DFT results

Task: estimate the r2SCAN, for the best-conducting or the mean polarisation result for CsCl-type LaCd (space group Pm-3m, No. 221) (remark: above a zero of ε1 at 0.76 eV that is too damped to count).
Answer: energy of the lowest plasmon for the best-conducting or the mean polarisation 8.61 eV